DFT results

Compound  Case  Theory  Remark  Result
amorphous Ga-Zn-O with Ga:Zn = 1:1  O atom (bonded to 2 Ga and 1 Zn at 1.84 to 1.98 Å), quenched sample no. 7, free of defects  r2SCAN meta-GGA  such values missed their lab check; a learned potential made the glass  ¹⁷O QCC (C_Q) 4.84 MHz; EFG tensor asymmetry 0.83
amorphous-phase Ga$_{2}$O$_{3}$  O atom (bonded to 3 Ga; 3.17 Å from the defect) at an O vacancy holding one H (charge -1; as H on metal; the missing O was bonded to 3 Ga; nearest metals Ga at 1.6 Å, Ga at 1.9 Å, Ga at 2.1 Å, Ga at 3.2 Å and Ga at 3.4 Å)  r2SCAN meta-GGA  such values missed their lab check; a learned potential made the glass; metals trap two of the electrons  ¹⁷O QCC (C_Q) 2.09 MHz; EFG tensor asymmetry 0.47
amorphous-phase InGaZnO$_{4}$  O atom (bonded to 2 In and 1 Zn; 2.93 Å from the defect) at an O vacancy holding one H (charge -1; as H on metal; the missing O was bonded to 3 In and 1 Zn; nearest metals In at 1.7 Å, Zn at 1.7 Å, In at 2.1 Å, In at 2.5 Å and Ga at 3.6 Å)  HSE06 on r2SCAN geometries  such values missed their lab check; a learned potential made the glass; it may ionize in a larger cell; metals trap two of the electrons, and in HSE06 such forms are almost never as stable as charge +1  ¹⁷O QCC (C_Q) 5.50 MHz
amorphous In-Ga-Zn oxide (In:Ga:Zn = 5:1:3)  O atom (bonded to 3 In at 2.05 to 2.21 Å), defect-free, quenched sample 6  HSE06 on r2SCAN geometries  such values missed their lab check; a learned potential made the glass  ¹⁷O QCC (C_Q) 6.24 MHz